First-principles data

When the etch step (*Ge)(*GeF)2GeF + NH3(g) → (*Ge)(*GeF)2Ge(NH2) + HF(g) (NH3 replacing F) on Ge(110) terminated with one F per outermost Ge atom (1.36 nm² slab cell) is calculated with HSE06-D3(BJ)//r2SCAN+rVV10 (remark: r2SCAN+rVV10 missed its lab check on barriers), the activation energy from the adsorbed state is 0.66 eV, the apparent activation barrier relative to the separated reactants is -0.24 eV, the Ea,rev (from an intermediate) is 0.28 eV and the effective activation energy Ea,eff (largest uphill climb from any state to a later one, desorption included) is 0.95 eV.
We ran rev-vdW-DF2//r2SCAN+rVV10 on the reaction Hf* + 4 F* + 4 Htfac(g) → Hf vacancy + Hf(tfac)4(g) + 4 HF(g) (tfac = trifluoroacetylacetonate) at a top Hf atom (originally bonded to 6 F; already out on the surface, 6.3 Å from its lattice site) on surface-fluorinated monoclinic HfO₂(1̄11) (F coverage: 18.3 atoms/nm²) (after surface restructuring, in a cell of 1.31 nm²) (remark: r2SCAN+rVV10 missed its lab check on which materials etch; the surface has many rebuilt forms, and lower ones may exist; the surface is metastable, as it has a lower form) and found that its overall reaction energy, normalized per atom removed is 2.09 eV.
When amorphous InGaZnO₄ containing an H_i defect (number of atoms: 168, sample index: 6) is calculated with HSE06 + transition-state theory with r2SCAN prefactors (remark: a learned potential made the glass; the activation energy is too high, to judge by measurements), the base-10 logarithm of the defect diffusivity in cm²/s at 100 °C in the +1 charge state is -19.0, the base-10 logarithm of the defect diffusivity in cm²/s at 200 °C in the +1 charge state is -15.3, the base-10 logarithm of the defect diffusivity in cm²/s at 300 °C in the +1 charge state is -12.9 and the base-10 logarithm of the defect diffusivity in cm²/s at 400 °C in the +1 charge state is -11.2.
We ran HISS on (V_As + F) near the interface of cation-terminated In₀.₅Ga₀.₅As(001) with overlying Al₂O₃ (2.0 Å into In₀.₅Ga₀.₅As from interface 1 (cation-terminated top (001) face of In₀.₅Ga₀.₅As, in contact with Al₂O₃)) (remark: one site in one model; one charge is only metastable; the same calculation in HSE06 missed its lab check) and found that its Fermi level position above the In₀.₅Ga₀.₅As VBM where the stable charge state changes between 0 and -1 is 1.68 eV, its Fermi level position above the In₀.₅Ga₀.₅As VBM where the stable charge state changes between 0 and -2 is 1.40 eV and its Fermi level position above the In₀.₅Ga₀.₅As VBM where the stable charge state changes between -1 and -2 is 1.11 eV.
When the etch step (*O)2Si(OH)2 + H2O(g) → (*O)Si(OH)3 + *OH (H2O breaking the Si-O back bond, with a neighbouring group of the surface as the proton's relay; once the site has reacted with 1 H2O) on α-cristobalite SiO2(101) with 4.9 single silanols per nm² (1.63 nm² cell) is calculated with rev-vdW-DF2//r2SCAN+rVV10 (remark: r2SCAN+rVV10 missed its lab check on barriers; a higher saddle may lie on the way), the activation energy from the adsorbed state is 1.85 eV, the transition state energy ETS referenced to the free reactants is 1.19 eV and the reverse barrier height is 1.29 eV.
When Ca-Nb co-doped wurtzite GaN with 25% Ca and 12.5% Nb on the cation sites (zero stress, one Ga₃₀Ca₁₂Nb₆N₄₈ special quasirandom structure (SQS), single-domain) is calculated with GGA-PBEsol (remark: not checked against measurements; functionals disagree widely), the piezoelectric constant e33 is 0.44 C/m2.
When interstitial zinc (Znᵢ) diffusion in Mo₂C (molybdenum hemicarbide) (Pbcn, orthorhombic) (cell edges ordered a < c < b) is calculated with r2SCAN meta-GGA (remark: not checked against measurements), the Em along [001] is 1.50 eV, the 3D migration barrier is 2.38 eV and the highest saddle-point energy along the Zn diffusion path relative to bulk Zn is 5.86 eV.
When zinc substituting for aluminum near the interface of amorphous Al₂O₃ on amorphous InGaZnO₄ (4.9 Å from interface 2 in a-Al₂O₃, coordinated by 5 O) is calculated with HSE06 hybrid DFT (remark: one site in one model), the net spin magnetic moment in charge state +1 is 0.00 μB, the shortest bond length of the Zn atom, to O, charge state +1 is 1.853 angstrom and the q_IAO(Zn), charge state +1 is 1.56 e.
When an In atom (neighbours O at 2.06, 2.09, 2.09, 2.09 and 2.28 Å; nearest metal In at 3.25 Å; 2.26 Å from the defect) at an O vacancy (charge +2; the missing O was bonded to 3 In and 1 Zn; nearest metals In at 2.3 Å, In at 2.3 Å, In at 2.6 Å, Zn at 2.7 Å and In at 3.3 Å) in amorphous indium zinc oxide with an atomic In:Zn ratio of 2:1 is calculated with LAK on r2SCAN geometries (remark: such values missed their lab check, which had only other elements; a learned potential made the glass; includes a lasting rearrangement of the glass), the C_Q(¹¹⁵In) is -207 MHz and the asymmetry parameter of the nuclear quadrupole interaction is 0.22.
We ran r2SCAN meta-GGA on Na on C's site in C (Fd-3m) (net spin 2 μB at charge -1 and 1 μB at charge -2) (remark: the spin is unsure; such values missed their lab check) and found that its luminescence band width at 0 K for capture of an electron by the defect with charge -1 is 0.06 eV.
When S migration by the interstitial mechanism in Ru (P63/mmc) (in the fastest direction, within the (001) plane, under 1 bar of S2, as if the solution stayed dilute and no compound formed) is calculated with r2SCAN + harmonic transition-state theory (remark: not checked against measurements; the small cell strains the interstitial, raising its energy; the small cell strains the saddle, raising its energy), the log10 permeability in atoms/(m·s) at 100 °C is -40.9, the log10 permeability in atoms/(m·s) at 400 °C is -15.0 and the log10 permeability in atoms/(m·s) at 800 °C is -2.9.
We ran HSE06 on r2SCAN geometries on an O atom (bonded to 1 In and 3 Zn; 3.48 Å from the defect) at interstitial H (charge +1; as a hydroxyl; nearest metals Zn at 2.2 Å, Zn at 2.4 Å, Zn at 2.4 Å, Zn at 2.5 Å and Zn at 3.2 Å) in a-In–Ga–Zn–O with cation ratio In:Ga:Zn = 2:1:3 (remark: such values missed their lab check; a learned potential made the glass; includes a lasting rearrangement of the glass) and found that its C_Q(¹⁷O) is -3.38 MHz.